Calculated properties

## Sn2PtSSe5 (space group P3m1), I-on-S substitution (IS), sublattice concentration 1/4
MACE-MPA-0 (machine-learned potential) results
remark: doubtful: it includes the strain energy of another functional's geometry
energy of substitution: 0.03 eV

## hafnium disulfide, atomically thin sheet
hybrid DFT (HSE06) results
conduction band minimum below the vacuum level: 4.88 eV